| compound | space group | method | bulk modulus B [GPa] |
|---|---|---|---|
| Hf2Zr4Ru5Pt2 | I4/mmm | r²SCAN | 195 |